Calculated properties

At the r2SCAN meta-GGA level, K$_{2}$SnO$_{2}$ (space group P2$_{1}$2$_{1}$2$_{1}$, No. 19) shows an ε$_{s}$ of 8.

At the r²SCAN+rVV10 level, orthorhombic Ta$_{2}$NiSe$_{5}$ shows a shortest Ni–Se bond length of 2.33 angstrom and a shortest Ta–Se bond length of 2.55 angstrom.

At the r2SCAN meta-GGA level, Tb$_{2}$Te$_{4}$O$_{11}$ (space group C2/c, No. 15) shows a strongest IR peak position of 559 1/cm, a highest infrared intensity among the vibrational modes of 1832 km/mol, a total integrated IR intensity of 14679 km/mol and a highest LO frequency of the IR-active modes of 817 1/cm.

According to r²SCAN + SOC, electrons in the conduction band of Ca$_{2}$TeO$_{5}$ (space group C2/c, No. 15) has a thermoelectric power (TEP) at 900 K with doping of 1e+18 per cubic centimetre of -567 uV/K, a thermoelectric power (TEP) at 900 K with doping of 1e+19 per cubic centimetre of -370 uV/K, a thermoelectric power (TEP) at 900 K with doping of 1e+20 per cubic centimetre of -185 uV/K and a thermoelectric power (TEP) at 900 K with doping of 1e+21 per cubic centimetre of -58 uV/K.

At the r2SCAN meta-GGA level, Mg$_{2}$OS (space group Pmmn, No. 59) shows a heat of formation of -2.3 eV/atom.

According to r2SCAN meta-GGA, ordered Mg$_{0.8}$Cd$_{0.2}$S (space group P3m1, No. 156) has a lattice vibrational free energy at 50 K of 43 meV atom⁻¹, a lattice vibrational free energy at 100 K of 40 meV atom⁻¹, a lattice vibrational free energy at 200 K of 25 meV atom⁻¹, a lattice vibrational free energy at 298 K of 1 meV atom⁻¹, a lattice vibrational free energy at 600 K of -113 meV atom⁻¹ and a lattice vibrational free energy at 1000 K of -323 meV atom⁻¹.

According to r2SCAN meta-GGA, Zr$_{3}$AlC$_{2}$ MAX phase (calculated at 300 K) has a 100 × F$_{cubic}$/F$_{harmonic}$ at classical thermal displacements of 12, a 4ph percentage of the scattering rate of heat-carrying modes of 5 and a percentage contribution of tunneling to thermal conductivity of 2.

According to r2SCAN meta-GGA, LaMnSbO (space group P4/nmm) (at 600 K) has a median group velocity of heat-carrying phonons along the direction of lowest thermal conductivity of 1.8 km/s and a median lifetime of the phonons responsible for heat conduction along the hardest heat-flow direction of 19 ps.

At the r2SCAN meta-GGA level, LuY$_{7}$O$_{12}$ (space group I2$_{1}$2$_{1}$2$_{1}$, No. 24) (remark: signs depend on the cell's orientation) shows a piezoelectric constant d14 of 0.0 pC/N, a piezoelectric constant d25 of 0.1 pC/N and a piezoelectric constant d36 of 0.3 pC/N.

According to r²SCAN + SOC, Cu$_{2}$SiO$_{3}$ (space group Imm2, No. 44) (remark: The undoped crystal's own electrons and holes change the coefficient by 10 μV/K or more up to 10¹⁸ per cm³ at 600 K and up to 10¹⁹ at 900 K, and the second set's often at heavier doping and lower temperature too. Those values, of which some even have their sign reversed, hang on the gap, and on giving electrons and holes the same relaxation time. r2SCAN usually makes a gap too narrow. HSE06 gives these bands a gap of 2.34 eV; The holes are so heavy that they may hop rather than move in bands, which the calculation assumes) has a S (undoped, 600 K) of -676 uV/K and a S (undoped, 900 K) of -474 uV/K.

According to r2SCAN meta-GGA, Ca$_{2}$Zn$_{2}$As$_{3}$ (space group C2/m, No. 12) (calculated at 300 K) has a phonon frequency below which 50% of the heat is carried of 44 1/cm and a phonon frequency below which 90% of the heat is carried of 121 1/cm.

According to r2SCAN meta-GGA, beta-HfB$_{2}$O$_{5}$ (calculated at 300 K) has a phononic part of the thermal conductivity of 13 W/(m·K), a κ$_{lat}$ without phonon-isotope scattering of 13 W/(m·K), a lattice thermal conductivity κ$_{L}$ for 100 nm grains of 6.1 W/(m·K), a thermal diffusivity due to phonons of 4.8 mm²/s, a constant-volume heat capacity of 2.68 MJ/(m³ K) and a heat-capacity-weighted anharmonic linewidth-to-frequency ratio in percent of 0.88.